Simulation summary

trigonal ordered CdSe0.5Te0.5 in P3m1, S_{Te} defect, 1 in 9 by r2SCAN → lattice constant a 4.460 Å, lattice constant c 7.291 Å, mean distance from the doped site to its 4 nearest neighbours 2.571 Å, change in volume per atom -1.833 %
monoclinic Hf8Ni4AsP3 in Cm by PBEsol → calculated band gap 0.00 eV
trigonal MnPbTeO6 (11-20) surface in P312, 10.2 Å film by r²SCAN+rVV10 (remark: not the ground state) → net magnetic moment 0.33 μB per atom
monoclinic Zn6S3SeTe2 in Cm by DD-RSH-CAM → calculated widest gap near the Fermi level 2.142 eV, calculated gap between filled and empty levels 2.142 eV
RuCo5Cu2 in P-6m2 by PBEsol+DMFT → largest lasting moment of a d shell in the paramagnet 0.867 μB, largest instantaneous moment of a d shell 1.648 μB
Ti2MnTe6, two-dimensional crystal by mBEEF → density of states within about 0.4 eV of the Fermi level 0.374 states/eV per atom, spin polarisation near the Fermi level 48.18 %, largest spin moment on one atom 3.568 μB
orthorhombic IrRuCo2Ni4Al8 in Fmm2 by PET-OMat-S (machine-learned potential) → transverse speed of sound in a polycrystal 2.714 km/s, elastic Debye temperature 393.0 K
MgCd3Te4 in I-42m, neutral Cd vacancy (site 2 of 2), 32-atom cell, from the pure elements by PBEsol (remark: doubtful) → formation energy 2.62 eV